Computed values

- CaIrPtO6 (P312): HSE06 hybrid DFT formation energy per atom -1.1 eV per atom